DFT results

According to rev-vdW-DF2//r²SCAN+rVV10, the reaction Hf(PEt3)2* + 4 F* → Hf vacancy + HfF4(PEt3)2(g) at a top Hf atom (originally bonded to 6 F; already out on the surface, 6.3 Å from its lattice site) on fluorinated monoclinic HfO2(-111), with 18.3 F per nm² (in a rebuilt form of the surface, 1.31 nm² cell) (remark: not checked against measurements; crowded by its periodic images; the surface has many rebuilt forms, and lower ones may exist; the surface is metastable, as it has a lower form) has an energy change on desorption of the etch product of 3.50 eV.